* Br₂I₄Li₂Th (space group C2/m, monoclinic): r2SCAN mean distance between the lithium site and the 11 closest atoms 3.858 Å